MgHf2O5 (Cmcm), (010) surface, 10.3 Å film; DFT (PBE); EA 3.55 eV
MgZnO2 (P3m1), (11-20) surface, 9.9 Å film; HSE06@PBE; EA 3.51 eV
In3PAsSb(11-20) surface (P3m1), 8.9 Å thick film; PBE+D3(BJ); EA 4.04 eV
zinc-blende Sn0.5Ge0.5(110) surface, 11.0 Å thick hydrogen-passivated film; r2SCAN meta-GGA; EA 4.05 eV
CdS, (110) film, around 15 angstroms thick, outermost sulfur swapped out for selenium; HSE06@PBE; EA 4.34 eV
Ga6Te3SeS2, sheet; DFT (PBEsol) (remark: doubtful); EA 3.86 eV
YSc2N3(010) surface (Immm), 7.0 Å thick film; HSE06 hybrid DFT; EA 2.66 eV
Cd2ZnS2Se (I-4m2), (100) surface, 8.1 Å film; HSE06@PBE; EA 3.96 eV
Zn3SSe2 (Cmc21), (100) surface, 17.6 Å film; r2SCAN meta-GGA; EA 3.63 eV
InAl2Sb3(11-20) surface (P3m1), 4.5 Å thick film; PBE0@PBE; EA 3.13 eV
GaGeTe, sheet; DFT (PBE); EA 3.79 eV
MgSiO3(100) surface (C2/m), 12.3 Å thick film; vdW-DF; EA 3.09 eV